We ran r2SCAN+rVV10 on the band of the antisymmetric Si-O stretch of O bonded to Mg and two Si (mixed with the bend of OH bonded to Si; 2 modes per cell) at the reacting site before the step Mg-O-H* + HfCl4 → Mg-O-HfCl3* + HCl (earlier: MgCp2 binds at O-H and loses Cp as CpH, then H2O replaces the grafted group's Cp with OH, releasing CpH) on α-cristobalite SiO2(101) slab bearing 4.9 single silanols (≡Si-OH) per square nanometer of surface (in-plane cell area of 1.6 nm²) (remark: such values missed their lab check in r2SCAN+rVV10; other bonds also changed, which the equation doesn't show) and found that its intensity-weighted average harmonic wavenumber is 979 cm⁻¹ and its harmonic vibrational frequency upon H-to-D isotopic substitution is 919 cm⁻¹.